compound & system & functional & remark & activation barrier for the back reaction starting from separately adsorbed products [eV] \\
\hline
splitting of surface-bound SiHCl$_{3}$ into adsorbed SiCl$_{3}$ and one hydrogen adatom on the silicon-terminated (110) face of Mo$_{3}$Si precovered with 11.8 nitrogen atoms per square nanometer & in-plane cell area 1.35 nm² & r2SCAN+rVV10//rev-vdW-DF2 & the same calculation in rev-vdW-DF2 missed its lab check on clean surfaces' barriers; the surface itself rearranges; the layer rearranges into a lower form than its reference; the layer rearranges into a higher form than its reference, and a lower one may exist; the layer has a lower arrangement that the search missed; counts from the reactant's rearranged layer; may include a further rebuilding of the surface & 2.06 \\